DFT results

cubic La3OSc (space group Pm-3m), (211) slab by r2SCAN+rVV10 => surface energy 1.21 J/m2
triclinic OS2Sb2 (space group P-1), (30-2) slab by r2SCAN+rVV10 => surface energy 0.30 J/m2
rhombohedral LiO6TaTe (space group R3), (2-1-16) slab by r2SCAN+rVV10 (remark: may be polar) => surface energy 1.63 J/m2
tetragonal Al2ScSi (space group P4/mmm), (113) slab by r2SCAN => surface energy 0.98 J/m2
monoclinic LaMg3Rh (space group P21/m), (011) slab by r2SCAN => surface energy 0.82 J/m2
tetragonal Co7Fe3 (space group P4/mmm), (111) slab by r2SCAN => surface energy 2.74 J/m2
cubic ordered In0.875Al0.125P (space group F-43m), (100) slab by r2SCAN+rVV10 => surface energy 1.11 J/m2
WC-type SeZr, (21-30) slab by r2SCAN+rVV10 => surface energy 1.81 J/m2
Heusler Co2FeGe, (331) slab by r2SCAN+rVV10 => surface energy 2.55 J/m2
orthorhombic CdO3Sr2 (space group Cmcm), (001) slab by r2SCAN => surface energy 0.52 J/m2
tetragonal ordered Ge0.75Si0.25 (space group P-4m2), (211) slab by r2SCAN+rVV10 (remark: may be polar) => surface energy 1.37 J/m2
orthorhombic Bi3S6Sn (space group Cmc21), (130) slab by r2SCAN+rVV10 => surface energy 0.38 J/m2
HfTi2N4 (space group Cmcm), (023) surface by r2SCAN => surface energy 1.67 J/m2
Pd3Se4 (space group R-3m), (0001) surface by r2SCAN+rVV10 => surface energy 0.34 J/m2
orthorhombic NO3PSr2 (space group Pnma), (100) slab by r2SCAN (remark: perhaps lowered by a distortion) => surface energy 0.98 J/m2
Cu2AuAsTe4 (space group I-42m), (114) surface by r2SCAN+rVV10 => surface energy 0.44 J/m2